Task: estimate the r2SCAN+D3(BJ) result for In6TeS3Se2 [P3m1].
Answer: theoretical largest spacing between adjacent energy levels near the Fermi level 0.479 eV and theoretical gap between the highest occupied and lowest unoccupied levels 0.479 eV

Task: estimate the HSE06 result for Hf2ZnCaN4 [Cmcm].
Answer: theoretical largest spacing between adjacent energy levels near the Fermi level 1.613 eV and theoretical gap between the highest occupied and lowest unoccupied levels 1.613 eV

Q: What does HSE06+D3(BJ) give for a neutral tellurium vacancy (VTe) in Al2Mg2Se3Te2 [P-3m1] (63 atoms per supercell)?
A: The theoretical largest spacing between adjacent energy levels near the Fermi level is 1.807 eV and the theoretical gap between the highest occupied and lowest unoccupied levels is 1.807 eV.

When undoped GeS2 (phase not stated) is measured, the band gap is 3.4 eV.
Q: What does r2SCAN give for Sb substituting for Ge in GeS2 [I-42d] (1 in 16)?
A: The theoretical largest spacing between adjacent energy levels near the Fermi level is 1.227 eV and the theoretical gap between the highest occupied and lowest unoccupied levels is 0.467 eV.

In experiments on undoped WMgO4 (wolframite, P2/c), the band gap is 4.06 eV (direct, optical absorption).
Q: What does DD-r2SCANH give for cobalt on the tungsten site (CoW) in monoclinic WMgO4 (12.5% Co-doped)?
A: The theoretical largest spacing between adjacent energy levels near the Fermi level is 3.840 eV, the theoretical gap between the highest occupied and lowest unoccupied levels is 3.840 eV, the net spin magnetic moment per cell is 3 μ_B and the largest single-site spin moment (m_max) is 1.068 μ_B.

Task: estimate the HSE06 result for nitrogen on the oxygen site (NO) (site 1 of 3) in NbHfAlO6 [P4_2nm] (8.33% N-doped).
Answer: theoretical largest spacing between adjacent energy levels near the Fermi level 2.663 eV, theoretical gap between the highest occupied and lowest unoccupied levels 2.663 eV, net spin magnetic moment per cell 1 μ_B and largest single-site spin moment (m_max) 0.700 μ_B

Task: estimate the revPBE0 result for ruthenium on the iron site (RuFe) in Fe2MgO4 [P2/m] (1 out of 8) (remark: doubtful).
Answer: theoretical largest spacing between adjacent energy levels near the Fermi level 2.751 eV and theoretical gap between the highest occupied and lowest unoccupied levels 2.751 eV

Q: What does RS-DDH give for K2NaAlP2 [Ibam]?
A: The theoretical largest spacing between adjacent energy levels near the Fermi level is 2.690 eV and the theoretical gap between the highest occupied and lowest unoccupied levels is 2.690 eV.